First-principles data

1. Fm-3m Cu(110)/P2₁3 FeSi(110) stack: r²SCAN+rVV10 (remark: this method failed a lab check: work of separation) separation work 3.67 J/m2
2. Pnma TcP₃(100)/Pn-3m Cu₂O(111) stack: r²SCAN+rVV10 separation work 1.91 J/m2, minimum atom–atom distance between film and substrate 2.23 Å, interface dipole potential 0.0885 eV
3. I-42d AgAlS₂(103)/P6₃/mmc LiNbO₂(0001) stack: r²SCAN+rVV10 separation work 0.760 J/m2, minimum atom–atom distance between film and substrate 2.32 Å, interface dipole potential 3.98 eV
4. PtSeTe on HfNBr: r²SCAN+rVV10 interface binding energy 13.5 meV/Å^2, interlayer spacing 3.75 Å, interface dipole energy 0.0983 eV
5. Fm-3m Au(100)/P4/mbm Mo₃B₂(201) stack: r²SCAN+rVV10 separation work 3.14 J/m2, minimum atom–atom distance between film and substrate 2.15 Å, work function difference (Au minus Mo₃B₂) 0.305 eV
6. Im-3m Mo(110) on P63/mmc NiAs(10-10): r²SCAN+rVV10 separation work 3.28 J/m2, minimum atom–atom distance between film and substrate 2.49 Å, work function difference (Mo minus NiAs) -0.270 eV
7. Fddd RuGa₂(001)/Fm-3m Mg₂Sn(111): r²SCAN+rVV10 with HSE06 band edges barrier height for holes going from RuGa₂ to Mg₂Sn 0.299 eV, barrier height for electrons going from Mg₂Sn to RuGa₂ 0.848 eV
8. Cmcm Y3Ge4(001) on P-3m1 SrMg2As2(0001): r²SCAN+rVV10 minimum atom–atom distance between film and substrate 2.64 Å, interface dipole potential -0.0834 eV
9. Fm-3m Pt(100) on P4/nmm CaHI(001): r²SCAN+rVV10 (remark: this method failed a lab check: work of separation) separation work 0.759 J/m2
10. Im-3m Li(110)/Pm-3n Nb₃Te(110) stack: r²SCAN+rVV10 separation work 2.00 J/m2, minimum atom–atom distance between film and substrate 2.74 Å, work function difference (Li minus Nb₃Te) -0.385 eV
11. Pmna PdP2O6(010) on Fm-3m MgO(100): r²SCAN+rVV10 minimum atom–atom distance between film and substrate 2.11 Å
12. R-3c Ga2O3(01-12) on P63mc ZnO(10-10): r²SCAN+rVV10 separation work 1.35 J/m2, minimum atom–atom distance between film and substrate 1.94 Å, interface dipole potential -0.113 eV